Simulation summary

We ran r2SCAN+SOC on Cd-site Mg ($\mathrm{Mg_{Cd}}$) (site 2 of 2) in ordered Cd$_{0.6}$Hg$_{0.4}$Se (Cm, #8) (site fraction 1/9) (remark: doubtful: it includes the strain energy of another functional's geometry) and found that its ΔE$_{sub}$ is -1.37 eV.
When a neutral Zn-site vacancy ($\mathrm{V_{Zn}}$) (site 3 of 3) in Zn$_{5}$MgO$_{6}$ (P2, #3) (supercell of 24 atoms) is calculated with r²SCAN, the mean outward relaxation of the nearest neighbours around the defect is 0.260 Å and the maximum host-atom displacement is 0.274 Å.